Calculated properties

According to PBEsol+SOC, Li$_3$La (space group Fm-3m) has an electronic DOS in a window of about ±0.2 eV centered on the Fermi energy of 1.219 states/eV per atom and an average Fermi velocity of 1.898 10⁵ m/s.
According to DFT-PBE, HfMo$_3$N$_4$ (space group P-3m1) (shear strain of +2.25% between the [1-100] and [0001] directions) has an electronic DOS in a window of about ±0.2 eV centered on the Fermi energy of 0.364 states/eV per atom.